First-principles data

Task: estimate the vdW-DF-cx result for Al₂Ga₂Sb₃As (#156) (remark: doubtful: it includes the strain energy of another functional's geometry).
Answer: formation energy -0.18 eV per atom

Q: What does SevenNet-0 (machine-learned potential) give for La₆GePb₂ (#38) (remark: doubtful)?
A: The formation energy is -0.60 eV per atom.